Crystal, Space group, Case, Method, Remark, Result
B1 MgO, -, "zirconium at the magnesium position (ZrMg), lowest-energy structure taken separately for each charge", HSE06, the supercell may bias an open shell's anisotropy; not checked against measurements, lowest principal value of the elastic dipole (positive if it expands the crystal) (charge 0) 9.8 eV; middle principal value of the elastic dipole (positive if it expands the crystal) (charge 0) 9.8 eV; highest principal value of the elastic dipole (positive if it expands the crystal) (charge 0) 12.7 eV
β-Ga2O3, C2/m, "oxygen self-interstitial complexed with aluminum at the gallium position (O(i)–Al(Ga)), lowest-energy structure taken separately for each charge", r2SCAN, not checked against measurements, "lowest principal value of the elastic dipole (positive if it expands the crystal) (charge -2, Fermi level at the valence band top) -5.9 eV; middle principal value of the elastic dipole (positive if it expands the crystal) (charge -2, Fermi level at the valence band top) 12.8 eV; highest principal value of the elastic dipole (positive if it expands the crystal) (charge -2, Fermi level at the valence band top) 19.8 eV"